Computed values

With a mean-field microkinetic model on r²SCAN+rVV10//rev-vdW-DF2 (worse than guessing on published processes), we obtain for three-step thermal ALD of rhodium on the Rh(100) surface with a Rh(hfacac)(CO)2–O3–H2 pulse sequence (doses: 10 Pa for 2 s then 100 Pa for 10 s then 100 Pa for 10 s, with 5 s purges, hfac: hexafluoroacetylacetonate) (remark: this model missed its lab check; the model has no sink for the precursor's carbon, so any that stays limits growth; saturation is unsure, as dense layers rebuild the surface; self-limited growth) a net growth per cycle of rhodium at a deposition temperature of 100 °C of 1.2 atoms/nm², a net growth per cycle of rhodium at a deposition temperature of 300 °C of 2.7 atoms/nm² and a net growth per cycle of rhodium at a deposition temperature of 400 °C of 2.8 atoms/nm².